| Compound | Functional | Remark | RA [fΩ m²] | 1 − T̄ (T̄ = mean electron transmission probability) [%] | Landauer conductance per unit area [×10¹⁵ S/m²] |
|---|---|---|---|---|---|
| 1/2[1 1̄ 1](2 3 1) APB in ScAl (CsCl structure) | r²SCAN + Landauer transport | this method missed its lab check on pure metals' clean boundaries | 3.11 | 54.3 | 0.1748 |